Computed values

Calculations on CoNiCu (#156) with PET-OMat-S (machine-learned potential) yield an elastic stiffness c44 of 62.84 GPa, a ν (Hill average) of 0.314, a longitudinal wave speed c$_L$ in a polycrystal of 5.553 km/s, a v$_t$ (polycrystal) of 2.893 km/s and a Debye temperature (elastic) of 431.7 K.
Calculations on BaHgF$_4$ (#166) with PET-MAD-S 1.6 (machine-learned potential) yield an elastic stiffness c44 of 24.88 GPa and a ν (Hill average) of 0.438.
With PET-OMat-S (machine-learned potential), we obtain for GeZrN2 (P4/mmm) an elastic stiffness c44 of 48.30 GPa, a ν (Hill average) of 0.306, a longitudinal wave speed c$_L$ in a polycrystal of 6.623 km/s, a v$_t$ (polycrystal) of 3.500 km/s and a Debye temperature (elastic) of 505.3 K.
With DFT-PBE, we obtain for Li$_2$TaAsO$_6$ (#83) an elastic stiffness c44 of 90.37 GPa, a ν (Hill average) of 0.216, a longitudinal wave speed c$_L$ in a polycrystal of 7.387 km/s, a v$_t$ (polycrystal) of 4.444 km/s and a Debye temperature (elastic) of 668.0 K.
Calculations on wurtzite AlN (P63mc) (at 10 GPa) with MACE-MPA-0+D3(BJ) (machine-learned potential) yield an elastic stiffness c44 of 122.9 GPa. In the lab, AlN (hexagonal, P63mc) at ambient pressure shows a C44 of 118 GPa (single crystal, 298 K).
Calculations on InGaSe$_3$ (#194) with PET-MAD-S 1.6 (machine-learned potential) yield an elastic stiffness c44 of 28.30 GPa, a ν (Hill average) of 0.369, a longitudinal wave speed c$_L$ in a polycrystal of 3.924 km/s, a v$_t$ (polycrystal) of 1.787 km/s and a Debye temperature (elastic) of 205.3 K.
With SevenNet-0 (machine-learned potential), we obtain for PbGa$_5$P$_4$ (#160) an elastic stiffness c44 of 9.24 GPa, a ν (Hill average) of 0.374, a longitudinal wave speed c$_L$ in a polycrystal of 3.843 km/s, a v$_t$ (polycrystal) of 1.724 km/s and a Debye temperature (elastic) of 204.6 K.
With DFT-PBE, we obtain for fcc Al an elastic stiffness c44 of 35.69 GPa. When it is measured, the C44 is 28.3 GPa (fcc, single crystal).
With GFN1-xTB (tight binding), we obtain for WZ AlAs an elastic stiffness c44 of 22.04 GPa.
With PET-MAD-S 1.6 (machine-learned potential), we obtain for SnPb$_3$Si (#160) an elastic stiffness c44 of 13.77 GPa.
Calculations on MnFePt$_6$ (#123) with MACE-MPA-0 (machine-learned potential) yield an elastic stiffness c44 of 110.2 GPa.
Calculations on CsCl-type ScAl with DFT-PBE yield an elastic stiffness c44 of 90.27 GPa and a ν (Hill average) of 0.270.
With SevenNet-l3i5 (machine-learned potential), we obtain for AlNbCo$_6$ (#123) an elastic stiffness c44 of 112.8 GPa, a ν (Hill average) of 0.342, a longitudinal wave speed c$_L$ in a polycrystal of 5.844 km/s, a v$_t$ (polycrystal) of 2.863 km/s and a Debye temperature (elastic) of 420.1 K.
Calculations on Mn$_3$Si (#221) (at the lattice parameters of Ni$_3$Si) with DFT-PBEsol yield an elastic stiffness c44 of 191.9 GPa, a maximum site-projected spin moment of 1.493 μB and a ν (Hill average) of 0.365. Experimentally, unstrained Mn3Si (D0_3, Fm-3m) has an ordered moment of 1.72 μB (for Mn, 4.2 K, C site).
Calculations on ZrPtGe (#216) with DFT-PBEsol yield an elastic stiffness c44 of 79.11 GPa, a ν (Hill average) of 0.320, a longitudinal wave speed c$_L$ in a polycrystal of 4.868 km/s, a v$_t$ (polycrystal) of 2.507 km/s and a Debye temperature (elastic) of 312.1 K.
With SevenNet-0 (machine-learned potential), we obtain for BaSr$_2$Nb$_3$O$_9$ (#123) an elastic stiffness c44 of 51.93 GPa, a ν (Hill average) of 0.320, a longitudinal wave speed c$_L$ in a polycrystal of 6.699 km/s, a v$_t$ (polycrystal) of 3.444 km/s and a Debye temperature (elastic) of 477.7 K.